First-principles data

Crystal	Symmetry	Method	Bulk modulus [GPa]	experiment
Ga2Al2N3Sb	Cm	DFT-PBEsol	80	-
La2BiSb	P4/mmm	DFT-PBEsol	55	-
Ta4As3P5	P1	DFT-PBEsol	164	-
YAgAs	P63/mmc	DFT-PBEsol	87	-
ordered Hg0.5Zn0.5S	I-42d	Stillinger-Weber (force field)	75	-
Mg2GaBiO6	R3	DFT-PBEsol	154	-
LiMoOsIn	F-43m	DFT-PBEsol	187	-
Al2CTe	I-42d	DFT-PBEsol	94	-
YInN2	I41/amd	PET-OMAD-S (machine-learned potential)	165	-
NbWB	Cmcm	PET-MAD-S 1.6 (machine-learned potential)	241	-
CrCu3Se4	P-43m	DFT-PBEsol	39	-
ordered Hf0.25Ti0.25Zr1.5Pd	I4mm	DFT-PBEsol	138	-
CaMg2Au2	I4/mmm	MACE-MPA-0 (machine-learned potential)	49	-
Ag2Ga2SeSTe2	C2	SevenNet-l3i5 (machine-learned potential)	43	-
Pb2Ga2O5	Ima2	MACE-MPA-0+D3(BJ) (machine-learned potential)	109	-
ordered NbW0.5Mo0.5	Fm-3m	DFT-PBEsol	242	-
TiAgAl2	P4mm	DFT-PBEsol	108	-
NdTaSbO	P4/nmm	SevenNet-l3i5 (machine-learned potential)	96	-
HgCd5S2Te4	P3m1	DFT-PBEsol	45	-
NbVW	Imma	DFT-PBEsol	233	-
Ba2Sr2Bi2O	I4/mmm	MACE-MPA-0 (machine-learned potential)	35	-
body-centered cubic rubidium	-	DFT-PBEsol	3	bulk modulus = 2.61 GPa (isothermal, diamond anvil cell XRD)
Ti2MoRu	P4/mmm	SevenNet-0 (machine-learned potential)	211	-
W3Ge4Si2	C222	PET-MAD-S 1.6 (machine-learned potential)	187	-
SrBi2S4	R-3m	rVV10	41	-
TiIrRhCu	F-43m	DFT-PBEsol	239	-
ordered GeSSe0.5Te0.5	P3m1	rVV10	38	-
RbCsTl2BrCl3	Pm	PET-OMAD-S (machine-learned potential)	18	-
LiTiNO	P-6m2	DFT-PBEsol	185	-
Mg2Hg2RhNi	C2	PET-OMat-S (machine-learned potential)	78	-
BaAg2AlS4	I222	DFT-PBEsol	56	-
ordered Nb0.5Ta0.5Mo2	Cmm2	SevenNet-l3i5 (machine-learned potential)	234	-